DD-PBE0 on HSE06 geometries run on 2H-aluminum nitride, (Be_Al + Hf_Al) complex, charge -1, spin 1/2, about C1 symmetry, nucleus: Al with 4 N at 1.88 to 1.92 Å, 3.0 Å from the atom with the most spin finished: quadrupole coupling eQVzz/h of ²⁷Al = -1.93 MHz, net spin on the atom (in its Voronoi cell) = 0.102 electrons
DD-PBE0 on HSE06 geometries run on α-alumina [R3̄c], (Ga_Al + Mg_Al) complex, charge 0, spin 1/2, about C1 symmetry, nucleus: Al with 6 O at 1.83 to 2.00 Å, 1.95 Å from the atom with the most spin finished: quadrupole coupling eQVzz/h of ²⁷Al = 3.68 MHz, net spin on the atom (in its Voronoi cell) = -0.006 electrons